Within DD-RSH-CAM, a substitutional phosphorus impurity at the zinc site (P(Zn)) in MgZn3Se4 (magnesium zinc selenide) [P-43m] (ordered phase of the alloy) is found to have a (0/+) CTL above the VBM of 2.02 eV, a (0/+) CTL below the CBM of 1.35 eV, a (-/0) CTL above the VBM of 2.61 eV and a (-/0) CTL below the CBM of 0.76 eV.
Nb_Te defect in a free-standing 2H-MoTe2 monolayer was studied in r2SCAN+rVV10+SOC (remark: such values missed their lab check), where its (2-/-) CTL above the VBM equals 1.63 eV, its (2-/-) CTL below the CBM equals -0.59 eV and its charge-state transition energy E(-1/-2) on the absolute vacuum scale equals -3.32 eV.
The indium–nickel complex (In(Si)–Ni(i)) in diamond cubic Si [Fd-3m] (total magnetic moment 1 μB for q = 0 and 0 μB for q = -1, metastable configuration at q = -1) was studied in r2SCAN meta-GGA (remark: this method missed its lab check), where its (-/0) CTL above the VBM equals 0.50 eV and its (-/0) CTL below the CBM equals 0.27 eV.
Within HSE06 hybrid DFT, the silver–fluorine complex (Ag(Zn)–F(O)) in zincite (ZnO) (most stable geometry for each charge state) (remark: not checked against measurements) is found to have a (0/+) CTL above the VBM of 0.75 eV, a pressure dependence of the (+1/0) level above EV, d(ET − EV)/dP of -2 meV/GPa and a pressure coefficient of EC − ε(+1/0) of 18 meV/GPa.
A substitutional lanthanum impurity at the lead site (La(Pb)) in rock-salt PbS was studied in DD-RSH-CAM + a hydrogenic model with r2SCAN's band mass (remark: spin-orbit coupling matters here, and is left out; less sure for a partly filled d or f shell; this method missed its lab check), where its (0/+) CTL above the VBM equals 0.59 eV and its (0/+) CTL below the CBM equals 0.00 eV.
A substitutional palladium impurity at the aluminum site (Pd(Al)) in yttrium aluminum garnet (Y3Al5O12) (substitutional site 16a, coordination number 6 with O ligands, mean bond length at the site 1.92 Å) was studied in G0W0 from r2SCAN + r2SCAN relaxation energies (remark: less sure for a partly filled d or f shell; a charge may not be stable; the host's gap may be too narrow; not converged with the cell's size; not checked against measurements), where its (3-/2-) CTL above the VBM equals 6.01 eV.
Within r2SCAN with HSE06 band edges, a substitutional arsenic impurity at the magnesium site (As(Mg)) in MgZnO2 (magnesium zinc oxide) [Pmc21] (ordered phase of the alloy) (remark: an unsure finite-size correction; the host's gap may be too narrow) is found to have a (+/3+) CTL above the VBM of 1.80 eV and a (+/3+) CTL below the CBM of 2.07 eV.
A substitutional manganese impurity at the silicon site (Mn(Si)) in Si2N2O [Cmc21] (M_tot = 4 μ_B at q = -1, M_tot = 5 μ_B at q = -2) was studied in DD-r2SCAN, where its (2-/-) CTL above the VBM equals 4.37 eV and its (2-/-) CTL below the CBM equals 3.67 eV.
Within HSE06 hybrid DFT, the calcium–tantalum complex (Ca(Hf)–Ta(Hf)) in monoclinic HfO2 [P21/c] (most stable geometry for each charge state) (remark: not checked against measurements) is found to have a (2-/-) CTL above the VBM of 5.03 eV, a pressure dependence of the (-1/-2) level above EV, d(ET − EV)/dP of 16 meV/GPa and a pressure coefficient of EC − ε(-1/-2) of -16 meV/GPa.
Pt on C's site in Si2CN4 [Aea2] was studied in G0W0 from r2SCAN + r2SCAN relaxation energies (remark: spin-orbit coupling matters here, and is left out; less sure for a partly filled d or f shell; an unsure finite-size correction; the carriers may be the host's own; a charge may not be stable; the host's gap may be too narrow; not converged with the cell's size; not checked against measurements), where its (4-/3-) CTL above the VBM equals 6.08 eV.
Within HSE06 hybrid DFT, the beryllium–phosphorus complex (Be(Si)–P(C)) in 4H-SiC [P63mc] (most stable geometry for each charge state) (remark: not checked against measurements) is found to have a (-/0) CTL above the VBM of 0.76 eV, a pressure dependence of the (0/-1) level above EV, d(ET − EV)/dP of 9 meV/GPa and a pressure coefficient of EC − ε(0/-1) of -6 meV/GPa.
A substitutional lead impurity at the hafnium site (Pb(Hf)) in 1T-HfS2 was studied in HSE06 hybrid DFT (remark: spin-orbit coupling matters here, and is left out; a lower state may be missing; a charge may not be stable), where its (-/0) CTL above the VBM equals 0.86 eV and its (-/0) CTL below the CBM equals 1.01 eV.
Within HSE06 + a hydrogenic model with r2SCAN's band mass, magnesium at an interstitial site (Mg(i)) in zinc-blende CdTe [F-43m] (remark: a lower state may be missing; spin-orbit coupling matters here, and is left out; this method missed its lab check) is found to have a (+/2+) CTL above the VBM of 1.52 eV, a (+/2+) CTL below the CBM of 0.05 eV, a (0/+) CTL above the VBM of 1.56 eV and a (0/+) CTL below the CBM of 0.01 eV.
The boron–yttrium complex (B(Si)–Y(Hf)) in hafnon (HfSiO4) (most stable geometry for each charge state) was studied in DD-r2SCAN (remark: the pair may not be bound; not checked against measurements), where its (2-/-) CTL above the VBM equals 2.34 eV, its pressure dependence of the (-1/-2) level above EV, d(ET − EV)/dP equals 3 meV/GPa and its pressure coefficient of EC − ε(-1/-2) equals 21 meV/GPa.
Pb on Be's site in wurtzite BeO [P63mc] was studied in HSE06 hybrid DFT (remark: not converged with the cell's size; spin-orbit coupling matters here, and is left out; the host's gap may be too narrow), where its (4-/2-) CTL above the VBM equals 8.68 eV and its (4-/2-) CTL below the CBM equals 0.88 eV.
A vacancy of Ti in rutile TiO2 [P42/mnm] (net spin 0 μB at charge -2 and 1 μB at charge -3, in a metastable form at charge -3) was studied in DD-r2SCAN (remark: one charge is never the lowest (negative U); depends on the cell's size), where its (3-/2-) CTL above the VBM equals 3.00 eV and its (3-/2-) CTL below the CBM equals 0.47 eV.